DFT (r2SCAN) run on Pt8Ru [#139] finished: Ru 4d PDOS at E_F (states/eV/Ru atom) = 0.91, Pt 5d PDOS at E_F (states/eV/Pt atom) = 0.86
DFT (r2SCAN) run on AgMnOTe [P4/nmm] finished: Ag 4d PDOS at E_F (states/eV/Ag atom) = 0.079, Mn 3d PDOS at E_F (states/eV/Mn atom) = 0.22, O 2p PDOS at E_F (states/eV/O atom) = 0.13, Te 5s PDOS at E_F (states/eV/Te atom) = 0.007, Te 5p PDOS at E_F (states/eV/Te atom) = 0.41
DFT (r2SCAN) run on AuGa2Hf [#123] finished: Hf 5d PDOS at E_F (states/eV/Hf atom) = 0.72, Au 5d PDOS at E_F (states/eV/Au atom) = 0.12, Ga 4s PDOS at E_F (states/eV/Ga atom) = 0.016, Ga 4p PDOS at E_F (states/eV/Ga atom) = 0.16
DFT (r2SCAN) run on CaPt4Sn2 [#136] finished: Ca 3d PDOS at E_F (states/eV/Ca atom) = 0.28, Pt 5d PDOS at E_F (states/eV/Pt atom) = 0.32, Sn 5s PDOS at E_F (states/eV/Sn atom) = 0.051, Sn 5p PDOS at E_F (states/eV/Sn atom) = 0.42
DFT (r2SCAN) run on Ti4NbGa3 [I4/mcm] finished: Ti 3d PDOS at E_F (states/eV/Ti atom) = 0.94, Nb 4d PDOS at E_F (states/eV/Nb atom) = 0.77, Ga 4s PDOS at E_F (states/eV/Ga atom) = 0.014, Ga 4p PDOS at E_F (states/eV/Ga atom) = 0.15
DFT (r2SCAN) run on Ge4Hf2Pd4Sc [#71] finished: Sc 3d PDOS at E_F (states/eV/Sc atom) = 1.06, Hf 5d PDOS at E_F (states/eV/Hf atom) = 0.57, Pd 4d PDOS at E_F (states/eV/Pd atom) = 0.33, Ge 4s PDOS at E_F (states/eV/Ge atom) = 0.012, Ge 4p PDOS at E_F (states/eV/Ge atom) = 0.30
DFT (r2SCAN) run on InNTi3 [#12] finished: Ti 3d PDOS at E_F (states/eV/Ti atom) = 0.86, In 5s PDOS at E_F (states/eV/In atom) = 0.024, In 5p PDOS at E_F (states/eV/In atom) = 0.21, N 2p PDOS at E_F (states/eV/N atom) = 0.051
DFT (r2SCAN) run on Ca4Rh [#141] finished: Ca 3d PDOS at E_F (states/eV/Ca atom) = 0.38, Rh 4d PDOS at E_F (states/eV/Rh atom) = 0.17
DFT (r2SCAN) run on As3BaFe3 [#11] finished: Ba 5d PDOS at E_F (states/eV/Ba atom) = 0.17, Fe 3d PDOS at E_F (states/eV/Fe atom) = 0.25, As 4s PDOS at E_F (states/eV/As atom) = 0.007, As 4p PDOS at E_F (states/eV/As atom) = 0.24
DFT (r2SCAN) run on Co4Fe3Mn [#123] finished: Mn 3d PDOS at E_F (states/eV/Mn atom) = 0.19, Fe 3d PDOS at E_F (states/eV/Fe atom) = 0.089, Co 3d PDOS at E_F (states/eV/Co atom) = 0.075
DFT (r2SCAN) run on FeMn2Rh [#119] finished: Mn 3d PDOS at E_F (states/eV/Mn atom) = 0.29, Fe 3d PDOS at E_F (states/eV/Fe atom) = 0.63, Rh 4d PDOS at E_F (states/eV/Rh atom) = 0.21
DFT (r2SCAN) run on Ga3InY2 [#69] finished: Y 4d PDOS at E_F (states/eV/Y atom) = 0.76, In 5s PDOS at E_F (states/eV/In atom) = 0.014, In 5p PDOS at E_F (states/eV/In atom) = 0.18, Ga 4s PDOS at E_F (states/eV/Ga atom) = 0.014, Ga 4p PDOS at E_F (states/eV/Ga atom) = 0.18
DFT (r2SCAN) run on BaNi8P4 [#87] finished: Ba 5d PDOS at E_F (states/eV/Ba atom) = 0.32, Ni 3d PDOS at E_F (states/eV/Ni atom) = 0.61, P 3p PDOS at E_F (states/eV/P atom) = 0.39
DFT (r2SCAN) run on Ti2NbPt9 [P4/mmm] finished: Ti 3d PDOS at E_F (states/eV/Ti atom) = 1.49, Nb 4d PDOS at E_F (states/eV/Nb atom) = 2.06, Pt 5d PDOS at E_F (states/eV/Pt atom) = 0.25
DFT (r2SCAN) run on Ca3Mg7In4 [C2/m] finished: Ca 3d PDOS at E_F (states/eV/Ca atom) = 0.47, In 5s PDOS at E_F (states/eV/In atom) = 0.022, In 5p PDOS at E_F (states/eV/In atom) = 0.73
DFT (r2SCAN) run on Ir9LaSc2 [#166] finished: La 5d PDOS at E_F (states/eV/La atom) = 0.45, La 4f PDOS at E_F (states/eV/La atom) = 0.10, Sc 3d PDOS at E_F (states/eV/Sc atom) = 0.43, Ir 5d PDOS at E_F (states/eV/Ir atom) = 1.21
DFT (r2SCAN) run on Ga2InNi [#63] finished: Ni 3d PDOS at E_F (states/eV/Ni atom) = 0.28, In 5s PDOS at E_F (states/eV/In atom) = 0.084, In 5p PDOS at E_F (states/eV/In atom) = 0.11, Ga 4s PDOS at E_F (states/eV/Ga atom) = 0.047, Ga 4p PDOS at E_F (states/eV/Ga atom) = 0.22
DFT (r2SCAN) run on B2MgNi5 [#71] finished: Ni 3d PDOS at E_F (states/eV/Ni atom) = 0.51, B 2p PDOS at E_F (states/eV/B atom) = 0.19
DFT (r2SCAN) run on AsBiPd4 [#11] finished: Pd 4d PDOS at E_F (states/eV/Pd atom) = 0.32, Bi 6s PDOS at E_F (states/eV/Bi atom) = 0.12, Bi 6p PDOS at E_F (states/eV/Bi atom) = 0.39, As 4s PDOS at E_F (states/eV/As atom) = 0.081, As 4p PDOS at E_F (states/eV/As atom) = 0.52
DFT (r2SCAN) run on Al3Ca4Ge [#25] finished: Ca 3d PDOS at E_F (states/eV/Ca atom) = 0.42, Al 3p PDOS at E_F (states/eV/Al atom) = 0.74, Ge 4s PDOS at E_F (states/eV/Ge atom) = 0.013, Ge 4p PDOS at E_F (states/eV/Ge atom) = 0.28
DFT (r2SCAN) run on InNiTm [#189] finished: Tm 5d PDOS at E_F (states/eV/Tm atom) = 0.93, Ni 3d PDOS at E_F (states/eV/Ni atom) = 0.50, In 5s PDOS at E_F (states/eV/In atom) = 0.026, In 5p PDOS at E_F (states/eV/In atom) = 0.72
DFT (r2SCAN) run on CaO3Ru [#167] finished: Ca 3d PDOS at E_F (states/eV/Ca atom) = 0.027, Ru 4d PDOS at E_F (states/eV/Ru atom) = 1.13, O 2p PDOS at E_F (states/eV/O atom) = 0.15
DFT (r2SCAN) run on FeRu6V5 [#65] finished: V 3d PDOS at E_F (states/eV/V atom) = 1.28, Fe 3d PDOS at E_F (states/eV/Fe atom) = 1.08, Ru 4d PDOS at E_F (states/eV/Ru atom) = 0.43
DFT (r2SCAN) run on FeGa4IrSc2 [#38] finished: Sc 3d PDOS at E_F (states/eV/Sc atom) = 0.68, Fe 3d PDOS at E_F (states/eV/Fe atom) = 1.01, Ir 5d PDOS at E_F (states/eV/Ir atom) = 0.42, Ga 4s PDOS at E_F (states/eV/Ga atom) = 0.025, Ga 4p PDOS at E_F (states/eV/Ga atom) = 0.24